crystal, space group, functional, remark, energy of mixing from CoO2 and RhO2 in the R-3m structure [meV/atom]
rhombohedral Co3RhO8, R-3m, r2SCAN, doubtful: it includes the strain energy of another functional's geometry, 17.81
monoclinic CoRhO4, P2/m, RPA@r2SCAN, doubtful: the cell and its end members may not have kept one structure, 22.77